Computed values

r2SCAN+rVV10+SOC run on Pt substituting for Mo in free-standing monolayer 2H-MoTe2 (remark: such values missed their lab check) finished: E(2+/+) - E_VBM = -0.44 eV, E_CBM - E(2+/+) = 1.48 eV, ε(+2/+1) − E_vac = -5.38 eV, E(+/0) - E_VBM = 0.11 eV, donor ionization energy (+/0) = 0.92 eV, ε(+1/0) − E_vac = -4.83 eV
r2SCAN+rVV10 run on a vacancy of Se beside a vacancy of Se in the same plane in free-standing monolayer 1T-ZrSe2 (remark: a shallow level, mostly set by the cell's size; depends on the cell's size; an unsure charge correction; such values missed their lab check) finished: E(2+/+) - E_VBM = 0.45 eV, E_CBM - E(2+/+) = 0.39 eV, ε(+2/+1) − E_vac = -5.54 eV
DD-RSH-CAM run on InAl7N8 (space group Cm), Er on In's site, an ordered alloy (remark: 4f levels left out) finished: E(+/0) - E_VBM = 0.81 eV, donor ionization energy (+/0) = 4.42 eV
rev-vdW-DF2 run on C_S substitutional impurity in unsupported Janus monolayer WSSe with 2H structure (remark: such values missed their lab check) finished: acceptor ionization energy (0/-) = 1.21 eV, E_CBM - E(0/-) = 0.53 eV, ε(0/-1) − E_vac = -4.43 eV, E(-/2-) - E_VBM = 2.23 eV, E_CBM - E(-/2-) = -0.48 eV, ε(-1/-2) − E_vac = -3.41 eV
r2SCAN with HSE06 band edges run on rutile MgF2, P_Mg (remark: the host's gap may be too narrow) finished: E(+/0) - E_VBM = 6.10 eV, donor ionization energy (+/0) = 3.36 eV
DD-RSH-CAM run on diamond-cubic Ge, Zn_i (remark: an unsure finite-size correction; a lower state may be missing; spin-orbit coupling matters here, and is left out; this method missed its lab check) finished: E(+/0) - E_VBM = 0.43 eV, donor ionization energy (+/0) = 0.28 eV
PBEsol on r2SCAN geometries run on Ru interstitial in hydrogenated amorphous silicon carbonitride (a-SiCN:H, 21 at.% H), mean over cells' lowest sites (remark: not checked against measurements; the glass is a bond-switching model; the guest binds to a flaw of the glass in some cells; this method may prefer other sites; charge or spin leaves the guest in some cells; an electronic state is unsure; inside a band) finished: E(4+/3+) - E_VBM = -1.35 eV
DD-r2SCAN run on HfZrO4 (space group Pc), Mg_Hf, net spin 1 μB at charge -1 and 0 μB at charge -2 (remark: one charge is never the lowest (negative U)) finished: E(-/2-) - E_VBM = 1.52 eV, E_CBM - E(-/2-) = 4.81 eV
r2SCAN+rVV10 on r2SCAN geometries run on Mo_i in amorphous In2O3, mean over cells' lowest sites (remark: not checked against measurements; a learned potential made the glass; charge or spin leaves the guest in some cells; a charge between them is left out, as it didn't stay on the guest; inside a band) finished: E(6+/0) - E_VBM = 1.67 eV
DD-RSH-CAM run on 3R-MoS2, Y_Mo (remark: the carriers may be the host's own; this method missed its lab check) finished: E(-/2-) - E_VBM = 0.68 eV, E_CBM - E(-/2-) = 0.70 eV
HSE06 run on Ni adatom on free-standing monolayer GaS (remark: such values missed their lab check) finished: E(+/0) - E_VBM = 1.35 eV, donor ionization energy (+/0) = 1.88 eV, ε(+1/0) − E_vac = -5.42 eV
HSE06 run on ferroelectric orthorhombic HfO2, C_i (remark: a lower state may be missing; a charge may not be stable; the host's gap may be too narrow; this method missed its lab check) finished: E(-/2-) - E_VBM = 3.85 eV, E_CBM - E(-/2-) = 2.23 eV
HSE06 run on 4H-SiC (space group P63mc), Ba_C, on the 2b site with 4 Si neighbours at a mean 1.88 Å (remark: the host's gap may be too narrow) finished: E(3+/2+) - E_VBM = 1.03 eV, E_CBM - E(3+/2+) = 2.11 eV, acceptor ionization energy (0/-) = 2.33 eV, E_CBM - E(0/-) = 0.81 eV, E(-/2-) - E_VBM = 2.61 eV, E_CBM - E(-/2-) = 0.53 eV
r2SCAN with HSE06 band edges run on sinoite (Si2ON2), P_O (remark: an unsure finite-size correction; the host's gap may be too narrow; this method missed its lab check) finished: E(2+/+) - E_VBM = 0.63 eV, E_CBM - E(2+/+) = 5.99 eV
HSE06 run on zinc-blende SiGe, Zn_i, an ordered alloy, net spin 0 μB at charge +2 and 1 μB at charge +1 finished: E(2+/+) - E_VBM = 0.15 eV, E_CBM - E(2+/+) = 0.94 eV
HSE06 run on baddeleyite (ZrO2), Si_O, on the 4e site with 3 Zr + 1 O neighbours at a mean 2.21 Å (remark: a charge may not be stable; the host's gap may be too narrow) finished: E(2-/3-) - E_VBM = 5.15 eV, E_CBM - E(2-/3-) = 0.12 eV, E(3-/4-) - E_VBM = 5.18 eV, E_CBM - E(3-/4-) = 0.08 eV
HSE06 run on rock-salt MgO, Pt_i (remark: a lower state may be missing; spin-orbit coupling matters here, and is left out; less sure for a partly filled d or f shell; a charge may not be stable; the host's gap may be too narrow; this method missed its lab check) finished: E(2+/+) - E_VBM = 2.54 eV, E_CBM - E(2+/+) = 3.99 eV, E(+/0) - E_VBM = 2.71 eV, donor ionization energy (+/0) = 3.83 eV
dielectric-dependent range-separated hybrid r2SCAN run on Te adatom on free-standing monolayer GaTe (remark: such values missed their lab check) finished: E(-/2-) - E_VBM = 3.07 eV, E_CBM - E(-/2-) = -0.24 eV, ε(-1/-2) − E_vac = -3.02 eV
r²SCAN run on O interstitial in amorphous InGaZnO4, at a site where it rests at charge 0 as a peroxide ion, with O bonded to Ga at 1.95 Å, In at 2.29 Å, and O bonded to Ga at 1.90 Å, Zn at 1.97 Å (remark: a learned potential made the glass; not checked against measurements, and a related check on crystals missed; one site in one model) finished: E(0/2-) - E_VBM = 0.75 eV
rev-vdW-DF2 run on Sb_Sn in free-standing puckered monolayer SnSe (remark: such values missed their lab check) finished: E(+/-) - E_VBM = 0.77 eV, E_CBM - E(+/-) = 0.24 eV, ε(+1/-1) − E_vac = -3.76 eV
r2SCAN+rVV10+SOC run on Cu substitutional at the In site of freestanding single-layer InSe (remark: such values missed their lab check) finished: E(2+/+) - E_VBM = -0.71 eV, E_CBM - E(2+/+) = 2.76 eV, ε(+2/+1) − E_vac = -6.95 eV, E(+/0) - E_VBM = 0.00 eV, donor ionization energy (+/0) = 2.05 eV, ε(+1/0) − E_vac = -6.24 eV
HSE06 run on wurtzite GaN (space group P63mc), Ti on Ga's site, in its lowest form at each charge (remark: not checked against measurements) finished: E(+/0) - E_VBM = 2.96 eV, linear pressure coefficient of ε(+1/0) − E_VBM = 10 meV/GPa, pressure derivative of the (+1/0) level depth below the conduction-band minimum = 28 meV/GPa
r2SCAN+rVV10 run on N on Se's site in free-standing monolayer 2H-WSe2 (remark: such values missed their lab check) finished: E(+/0) - E_VBM = -0.25 eV, donor ionization energy (+/0) = 1.96 eV, ε(+1/0) − E_vac = -5.60 eV, acceptor ionization energy (0/-) = 0.71 eV, E_CBM - E(0/-) = 1.00 eV, ε(0/-1) − E_vac = -4.64 eV
r²SCAN run on cubic diamond (C), Be_C, in its lowest form at each charge finished: E(-/2-) - E_VBM = 1.84 eV, linear pressure coefficient of ε(-1/-2) − E_VBM = 0 meV/GPa, pressure derivative of the (-1/-2) level depth below the conduction-band minimum = 5 meV/GPa